DFT (r2SCAN) gives CoNi3Ge2 (space group P4mm) (+1.6% biaxial strain in the (001) plane) an electronic DOS in a window of about ±0.2 eV centered on the Fermi energy of 0.677 states/eV per atom, a strain-induced change in total energy of 4.570 meV atom⁻¹ and an average in-plane stress (σxx + σyy)/2 (tensile > 0) of 3.806 GPa. EAM (force field) predicts that Ni3PtCu4 (space group P2/m) has a GH of 67.30 GPa, a Young's modulus (Voigt–Reuss–Hill average) of 176.7 GPa, a Poisson's ratio (Hill) of 0.313, an isotropic aggregate VP of 4.680 km s⁻¹, an aggregate shear-wave velocity VS of 2.443 km s⁻¹ and a Debye temperature from elastic wave velocities of 360.4 K. DFT (r2SCAN) predicts that In4PAsSb2 (space group Aem2) (at 0.5 GPa) has an average volume per atom of 30.6 Å³ per atom. rev-vdW-DF2 predicts that BiSe2 (space group C2/m) (-1.2% uniaxial strain along [010]) has an effective mass of electrons of 0.20 m₀.